Calculated properties

## RbLaSe2(0001) deposited on BaGeO3(001)
r2SCAN+rVV10 with HSE06 band edges results
Ev(film) - Ev(substrate): 3.66 eV
Ec(film) - Ec(substrate): 1.03 eV

## P4/nmm CuMnAs(110) on P-3m1 MgCl2(0001), fit 2
r2SCAN+rVV10 results
minimum atom–atom distance between film and substrate: 2.74 angstrom
dipole-induced potential shift at the interface: 0.752 eV

## Ti/AlP(110) interface
r2SCAN results
interfacial energy: -1.05 J/m²

## Ni2Si(101)/CoB(110) interface
r2SCAN+rVV10 results
work of separation: 4.33 J/m²
minimum atom–atom distance between film and substrate: 1.90 angstrom
V_CPD: -0.495 eV

## P-4m2 Ga2AsP(100) [zincblende (110)] on Pa-3 MgTe2(110)
r2SCAN+rVV10 with HSE06 band edges results
Ev(film) - Ev(substrate): 0.609 eV
Ec(film) - Ec(substrate): 0.626 eV

## BaSnS3 (Pnma)
HSE06 with spin-orbit coupling where it matters, over all directions results
average electron effective mass: 0.71 m₀

## Ni(100)/FeNi(001) interface, lattice match 2
r2SCAN+rVV10 results
work of separation: 6.11 J/m²
minimum atom–atom distance between film and substrate: 2.50 angstrom
V_CPD: 0.200 eV

## Fm-3m Ag(111) on F-43m ZnS(111)A
r2SCAN+rVV10 results
minimum atom–atom distance between film and substrate: 2.45 angstrom
dipole-induced potential shift at the interface: -0.485 eV

## Fm-3m YSe(100) on F-43m GaSb(100)
r2SCAN+rVV10 results
remark: this method failed a lab check: work of separation
work of separation: 0.975 J/m²

## hexagonal La(0001) on CuScO2(10-10)
r2SCAN+rVV10 with HSE06 band edges results
remark: this method failed a lab check: a barrier's change between two metals on one substrate
electron injection barrier: 1.31 eV
hole injection barrier: 2.34 eV

## P42/mnm IrO2(100) on P-421m BaS3(100), fit 3
r2SCAN+rVV10 results
minimum atom–atom distance between film and substrate: 2.23 angstrom
dipole-induced potential shift at the interface: 1.25 eV

## AlB2(0001)/ZnRh2O4(111) interface
r2SCAN+rVV10 results
minimum atom–atom distance between film and substrate: 1.82 angstrom
dipole-induced potential shift at the interface: 0.952 eV